formula	case	theory	remark	transition-state interatomic distance of the Br–H bond made in the reaction [Å]	d(C–H) at the TS (bond cleaved) [Å]	d(C–Br) at the TS (bond cleaved) [Å]	lower bound on the TS imaginary frequency [1/cm]
2×1-reconstructed diamond(001) surface, otherwise fully H-terminated	reaction Br* + H* → HBr(g) (recombinative desorption) at the two atoms of one dimer (C-Br and C-H), surface supercell of 1.01 nm²	r2SCAN+rVV10	the saddle covers only part of the step; the saddle may be that of another motion; the surface rearranged as it relaxed	1.46	2.21	3.62	23